Computed values

- wurtzite ZnS, under uniaxial strain of +1.6% in the [11-20] direction: PET-OMAD-S (machine-learned potential) lowest optical phonon frequency at Γ (imaginary shown as negative) 70.10 cm⁻¹
- InAlN2 (P3m1): PBE lowest optical phonon frequency at Γ (imaginary shown as negative) 143.6 cm⁻¹
- Sr2NBr (R-3m): PBE lowest optical phonon frequency at Γ (imaginary shown as negative) 73.26 cm⁻¹, average electronic part of the relative permittivity 4.986, static refractive index n(0) averaged over directions 2.233
- ScNaF4 (R-3m): SevenNet-0 (machine-learned potential) lowest optical phonon frequency at Γ (imaginary shown as negative) 121.8 cm⁻¹
- Cs2SnF6 (Fm-3m): PET-MAD-S 1.6 (machine-learned potential) lowest optical phonon frequency at Γ (imaginary shown as negative) 68.54 cm⁻¹
- LiHS (Ama2), +4.5% shear strain between [001] and [010]: PBEsol lowest optical phonon frequency at Γ (imaginary shown as negative) -39.68 cm⁻¹, average electronic part of the relative permittivity 3.284, static refractive index n(0) averaged over directions 1.812
- wurtzite SiGe (P63mc): PW91 lowest optical phonon frequency at Γ (imaginary shown as negative) 70.71 cm⁻¹
- ZrVCl6 (Fm-3m): SevenNet-0 (machine-learned potential) (remark: not the ground state) lowest optical phonon frequency at Γ (imaginary shown as negative) -45.73 cm⁻¹
- SbInSe2Te, sheet, +1% biaxial strain in its plane: PBE+D3 lowest optical phonon frequency at Γ (imaginary shown as negative) 10.76 cm⁻¹
- ordered W0.5Mo0.5 (Cmmm), biaxially strained by +2.4% in the (100) plane: EAM (force field) lowest optical phonon frequency at Γ (imaginary shown as negative) 141.9 cm⁻¹
- YScAlN3 (P3m1), +1.2% uniaxial strain along [1-100]: LDA lowest optical phonon frequency at Γ (imaginary shown as negative) 147.6 cm⁻¹
- W2MoN3 (Immm): MACE-MPA-0 (machine-learned potential) lowest optical phonon frequency at Γ (imaginary shown as negative) -116.2 cm⁻¹
- ordered Sc0.5In0.5N (P4/mmm), under uniaxial strain of +2% in the [001] direction: PBE lowest optical phonon frequency at Γ (imaginary shown as negative) 128.4 cm⁻¹
- potarite (PdHg) (P4/mmm): PBE lowest optical phonon frequency at Γ (imaginary shown as negative) 110.5 cm⁻¹
- wurtzite MgTe: PBE+D3(BJ) lowest optical phonon frequency at Γ (imaginary shown as negative) 34.99 cm⁻¹
- CuAlTi2O6 (R3): r2SCAN+D3(BJ)-ATM lowest optical phonon frequency at Γ (imaginary shown as negative) 88.32 cm⁻¹